r2SCAN+rVV10 shifted to the HSE06 gap run on C5H4N2O5Pb (P21/c) finished: refractive index at long wavelengths = 1.83, electronic permittivity = 3.35, refractive index at 589 nm = 1.87, birefringence at long wavelengths = 0.273, birefringence at 589 nm = 0.298, Abbe number = 27